Simulation summary

HSE06 + spin-orbit coupling run on interface of Ga0.5Al0.5As with Ge, coherently strained to (110)-oriented Ge (remark: this method failed a lab check: barrier for electrons) finished: electron barrier from the first layer into the second = -0.311 eV
r²SCAN with HSE06 band edges run on Hf3V on amorphous ZrO2 (remark: a learned potential made the glass; doubtful) finished: hole barrier = 4.172 eV
DFT (r2SCAN) run on SiO2/Si(001) rough interface with Ge substituted for Si, areal density 0.42 × 10¹⁴ cm⁻² (remark: an idealized interface; this method failed its lab check) finished: segregation energy (from the interior of Si) = -0.07 eV, potential step from the dopant (rise of SiO2's bands against Si's) = -0.01 eV
r²SCAN with HSE06 band edges run on PdGa contact to diamond(111) (remark: this method failed its lab check) finished: electron barrier = 4.23 eV, hole barrier = 1.07 eV